DFT results

HSE06 run on α-aluminum oxide (R-3c), Hg at the Al position (Hg_Al), charge 0, spin 1/2, about C1 symmetry, nucleus: O with 3 Al at 1.87 to 2.02 Å and 1 Hg at 2.20 Å, with the most spin finished: a_iso(¹⁷O) = -53.8 MHz, axial component of the ¹⁷O hyperfine tensor, (A∥ − A_iso)/2 = -42.8 MHz, ¹⁷O quadrupolar coupling constant CQ = -4.46 MHz, EFG asymmetry parameter η = 0.66, site spin magnetisation (Voronoi-cell integration) = 0.247 electrons, s-projected spin magnetization within the atom's PAW sphere = 0.008 electrons
optB88-vdW//rev-vdW-DF2 run on reaction SiH4* + Cl* → SiH3* + HCl* on Ir(111) precovered with 7.8 Cl per nm², 1.03 nm² cell (remark: the same calculation in rev-vdW-DF2 missed its lab check on clean surfaces' barriers; a bond is so stretched that an adsorbate may be little more than its pieces; the layer rearranges into a higher form than its reference, and a lower one may exist; an adsorbed state may be short-lived; the search may have missed a lower arrangement of the layer; only an estimate, as no saddle converged; the top lies below the separated reactants or products) finished: reverse reaction barrier with respect to separately adsorbed products = 0.78 eV